DFT results

| Crystal | Space group | Method | Small-sphere absorption in water over the 400–700 nm range [μm²/μm³] | Small-sphere absorption in water over the 700–1350 nm range [μm²/μm³] |
|---|---|---|---|---|
| Al$_{2}$Ni$_{9}$Hf | P4/mmm | r2SCAN | 14 | 2.7 |
| Sn$_{2}$BaTe$_{4}$ | I422 | r2SCAN+rVV10 | 15 | 7.5 |